First-principles data

Formula  Case  Theory  Local moment μ_F (within atomic spheres, t = 6.17 fs) [Bohr magnetons]  Local moment μ_F (within atomic spheres, t = 13.52 fs) [Bohr magnetons]  Local moment μ_F (within atomic spheres, t = 21.04 fs) [Bohr magnetons]  Local moment μ_F (within atomic spheres, t = 32.37 fs) [Bohr magnetons]  Local moment μ_F (within atomic spheres, t = 46.26 fs) [Bohr magnetons]  Local moment μ_F (within atomic spheres, t = 59.25 fs) [Bohr magnetons]
surface obtained by adding 6.7 F atoms per nm² to bare Al(110)  recoil ejection of F from the surface, single recoil event of 8.173 eV, outermost F knocked outward at 0° to the surface normal, 1 F-Al bond to the substrate, 0.90 nm² supercell at 0 K  r²SCAN molecular dynamics  0.00  0.00  0.00  0.40  0.47  0.49